{"compound": "Al2Ca3O6", "space_group": "I4/mmm, tetragonal", "method": "PBE0", "calculated direct gap E_g^dir [eV]": 5.15, "crystal density [g/cm^3]": 3.56, "energy relative to the most stable decomposition products [meV per atom]": 52, "experimental value": "Al2Ca3O6 (Pa-3): density = 3.03 g/cm³"}
{"compound": "AlLiTe2", "space_group": "I-42d, tetragonal", "method": "HSE", "calculated direct gap E_g^dir [eV]": 3.09, "calculated E_g^SOC [eV]": 2.85}
{"compound": "GeHgLi2O4", "space_group": "I-42m, tetragonal", "method": "HSE", "calculated direct gap E_g^dir [eV]": 3.12, "calculated E_g^SOC [eV]": 2.58, "crystal density [g/cm^3]": 6.15, "energy relative to the most stable decomposition products [meV per atom]": 16}
{"compound": "Ba3O9Sc4", "space_group": "R-3, rhombohedral", "method": "HSE", "calculated direct gap E_g^dir [eV]": 5.38, "calculated E_g^SOC [eV]": 5.19, "crystal density [g/cm^3]": 5.33, "energy relative to the most stable decomposition products [meV per atom]": -11}
{"compound": "AlTe3Y", "space_group": "Ama2, orthorhombic", "method": "HSE", "calculated direct gap E_g^dir [eV]": 1.65}
{"compound": "alpha-Bi2Mo3O12", "method": "HSE", "calculated direct gap E_g^dir [eV]": 4.01, "calculated E_g^SOC [eV]": 3.74, "crystal density [g/cm^3]": 6.03, "energy relative to the most stable decomposition products [meV per atom]": 6, "experimental value": "band gap = 2.88 eV, density = 6.197 g/cm³ (α, X-ray density)"}
{"compound": "PbBi2Nb2O9", "space_group": "Cmc21", "method": "HSE", "calculated direct gap E_g^dir [eV]": 3.87}
{"compound": "ilmenite-type CaO3Sn", "method": "HSE06+D3", "calculated direct gap E_g^dir [eV]": 5.31, "crystal density [g/cm^3]": 5.28, "energy relative to the most stable decomposition products [meV per atom]": 23, "experimental value": "CaO3Sn (perovskite type, Pnma): density = 5.572 g/cm³ (X-ray cell volume)"}
{"compound": "Ba4P2O", "space_group": "P21/c", "method": "HSE", "calculated direct gap E_g^dir [eV]": 1.70, "calculated E_g^SOC [eV]": 1.69}
{"compound": "AgGeP3Si", "space_group": "Cm, monoclinic", "method": "r²SCANh", "calculated direct gap E_g^dir [eV]": 0.48, "crystal density [g/cm^3]": 4.17, "energy relative to the most stable decomposition products [meV per atom]": 23}
{"compound": "Mg5S4Se", "space_group": "R-3m, rhombohedral", "method": "HSE", "calculated direct gap E_g^dir [eV]": 3.89}
{"compound": "beta-white P", "method": "HSE", "calculated direct gap E_g^dir [eV]": 3.80, "experimental value": "band gap = 1.9 eV (fibrous red phosphorus)"}
{"compound": "Ca3CdO4", "space_group": "Cmmm, orthorhombic", "method": "HSE", "calculated direct gap E_g^dir [eV]": 4.55}
{"compound": "Sr2Ge3O8", "space_group": "C2/m", "method": "r²SCAN0", "calculated direct gap E_g^dir [eV]": 6.31, "crystal density [g/cm^3]": 5.39, "energy relative to the most stable decomposition products [meV per atom]": 58}
{"compound": "Bi2Mg4O9", "space_group": "P-3c1", "method": "r²SCAN0", "calculated direct gap E_g^dir [eV]": 4.21, "crystal density [g/cm^3]": 6.53, "energy relative to the most stable decomposition products [meV per atom]": 11}
{"compound": "Ga5O12Sc3", "space_group": "Ia-3d, cubic", "method": "HSE", "calculated direct gap E_g^dir [eV]": 5.45}
{"compound": "Nd6O12Ta", "space_group": "P-1, triclinic", "method": "HSE", "remark": "4f levels left out", "calculated direct gap E_g^dir [eV]": 1.81}
{"compound": "PbHfS3", "space_group": "Pnma", "method": "HSE", "calculated direct gap E_g^dir [eV]": 2.17}
{"compound": "Bi6MoO12", "space_group": "R-3, rhombohedral", "method": "HSE", "calculated direct gap E_g^dir [eV]": 2.89, "calculated E_g^SOC [eV]": 2.37}
{"compound": "beta-Ge3N4", "space_group": "P63/m", "method": "r²SCAN+rVV10", "calculated direct gap E_g^dir [eV]": 2.69}
{"compound": "CdMg2S3", "space_group": "Cmc21, orthorhombic", "method": "HSE", "calculated direct gap E_g^dir [eV]": 3.70, "calculated E_g^SOC [eV]": 3.67}
{"compound": "Ca2N4PbSi", "space_group": "I-42m, tetragonal", "method": "HSE", "calculated direct gap E_g^dir [eV]": 1.66}
{"compound": "Mg2SeS", "space_group": "R-3m", "method": "HSE", "calculated direct gap E_g^dir [eV]": 3.71}
{"compound": "GdKO8W2", "space_group": "C2/c, monoclinic", "method": "r²SCAN+U", "calculated direct gap E_g^dir [eV]": 4.21, "experimental value": "band gap = 4.3 eV (single crystal)"}
{"compound": "KP3Zn4", "space_group": "R-3m, rhombohedral", "method": "HSE", "calculated direct gap E_g^dir [eV]": 1.42}
{"compound": "Ag3Nb7O19", "space_group": "P63/m, hexagonal", "method": "HSE", "calculated direct gap E_g^dir [eV]": 2.79, "calculated E_g^SOC [eV]": 2.41}
{"compound": "HoO6TaTi", "space_group": "P21/c, monoclinic", "method": "r²SCANh", "remark": "4f levels left out", "calculated direct gap E_g^dir [eV]": 4.87, "calculated E_g^SOC [eV]": 4.85}
{"compound": "Mg3O7Sn2", "space_group": "Cmc21, orthorhombic", "method": "r²SCANh", "calculated direct gap E_g^dir [eV]": 4.34, "crystal density [g/cm^3]": 5.35, "energy relative to the most stable decomposition products [meV per atom]": 71}
{"compound": "FeMnO6Y2", "space_group": "P21/c, monoclinic", "method": "HSE", "calculated direct gap E_g^dir [eV]": 2.23, "calculated E_g^SOC [eV]": 2.21}
{"compound": "IrMg3O6", "space_group": "R-3, rhombohedral", "method": "HSE", "calculated direct gap E_g^dir [eV]": 1.94}
{"compound": "LaO4Y", "space_group": "Cm, monoclinic", "method": "HSE", "calculated direct gap E_g^dir [eV]": 5.59, "calculated E_g^SOC [eV]": 5.51}
{"compound": "Rb2KMoCl6", "space_group": "Fm-3m", "method": "HSE", "calculated direct gap E_g^dir [eV]": 3.74, "crystal density [g/cm^3]": 2.73, "energy relative to the most stable decomposition products [meV per atom]": 17}